First-principles data

We ran r2SCAN+rVV10 on a gain peak (mostly the O-H stretch of OH bonded to Si) in the infrared difference spectrum (after less before, reacting groups only, field normal to the surface, 20 cm-1 line width) of the step O-H* + MoCl5 → O-MoCl4* + HCl on α-cristobalite SiO2(101) with 4.9 single silanols per nm² (1.6 nm² cell) (remark: not checked against measurements; the product may have lower forms) and found that its increase in infrared intensity per cell (equivalent single line of the same height) is 8.0 km/mol.
We ran PBEsol on HSE06 geometries on W on Hf's site next to a vacancy of O in monoclinic HfO2 (space group P21/c) (charge +2, spin 1, on the O site with 3 Hf at a mean 2.08 Å, about C1 symmetry, nucleus: W with 6 O at 1.93 to 2.23 Å, part of the defect and with the most spin) (remark: transition-metal guests' couplings missed their lab check; the orbital term is left out, and may be large; the isotropic part lacks core polarization) and found that its anisotropic ¹⁸³W hyperfine coupling constant b (A∥ = a + 2b) is 14.1 MHz.